Simulation summary

PBE run on IrCo2Pt(100) surface (I-4m2), 5.5 Å film finished: calculated band-gap energy = 0.00 eV
PBE0@PBE run on anticotunnite rubidium sulfide(010) surface, 10.1 Å film finished: calculated band-gap energy = 3.14 eV